First-principles data

According to r2SCAN+rVV10, a loss peak (mostly the antisymmetric N-H stretch of weakly hydrogen-bonded NH2 bonded to Si) in the infrared difference spectrum (after less before, reacting groups only, field normal to the surface, 20 cm-1 line width) of the step Ru(dmbd)(CO)3 → Ru(dmbd)(CO)2* + CO (dmbd = 2,3-dimethylbutadiene) on β-Si3N4(0001) with NH2 and NH coverages of 6.0 and 6.0 nm⁻² (cell area 1.5 nm²) (remark: not checked against measurements; the product may have lower forms) has an infrared intensity lost (per cell, as that of one line of the same height) of 18 km/mol. At the r2SCAN+rVV10 level, a loss peak (mostly the O-H stretch of weakly hydrogen-bonded OH bonded to Si; the 2nd highest in wavenumber of 3 such) in the infrared difference spectrum (after less before, reacting groups only, field normal to the surface, 20 cm-1 line width) of the step O-MoOCl3* + NH3 → O-MoOCl2(NH2)* + HCl (earlier: MoOCl4 binds at O-H and loses Cl as HCl) on α-cristobalite SiO2(101) with a single-silanol density of 4.9 nm⁻² (cell area 1.6 nm²) (remark: not checked against measurements; the product may have lower forms) shows an infrared intensity lost (per cell, as that of one line of the same height) of 13 km/mol.